Compound  Symmetry  System  Theory  Remark  Result
B1 K1 O2  I$\bar{4}$2d, #122  -  GGA-PBEsol  -  bulk modulus B 154 GPa
As1 Ga1 In1 N1  Pmc2$_1$, #26  -  GGA-PBEsol  -  atomic volume 18.5 Å³/atom
Pd1 Ta2  P4/nmm, #129  -  optB88-vdW  -  atomic volume 17.1 Å³/atom
AuPAs  P3m1  -  r2SCAN meta-GGA  -  atomic volume 17.9 Å³/atom
Al1 Mo1 Nb1 W1  P4mm, #99  -  MACE-MPA-0 (machine-learned potential)  without LO-TO splitting  highest optical phonon frequency at Γ 295 cm^-1
Cd2 S1 Te1  R3m, #160  -  r2SCAN meta-GGA  -  atomic volume 30.1 Å³/atom
Al1 C3 Ga2 Zr6  C2/m, #12  -  PET-OMAD-S (machine-learned potential)  -  ΔE$_f$ -0.77 eV/atom
O8 Si1 Sn3  Cmmm, #65  -  r²SCAN+D3(BJ)  -  atomic volume 10.8 Å³/atom
MnHfBr6  R-3  -  r2SCAN meta-GGA  -  ρ 5.116 g/cc; avg. NN distance r$_{NN}$ 2.626 angstrom; lattice parameter a 6.650 angstrom; unit-cell parameter c 18.12 angstrom; average of the 2 shortest interatomic distances from the Br site 2.654 angstrom
As1 Co1 Pd1  F$\bar{4}$3m, #216  -  HSE06 hybrid DFT  doubtful: a missing or small moment may come from starting with too little spin, or none  elastic constant C$_{44}$ 54.84 GPa
As1 H1 K1 Na1  P3m1, #156  -  SOGGA  doubtful  mean clamped-ion dielectric constant 5.740; directionally averaged long-wavelength refractive index 2.396
As1 Cu1 La2 S5  Ima2, #46  on the lattice of La2CuSbS5  HISS  -  computed lowest direct bandgap 3.061 eV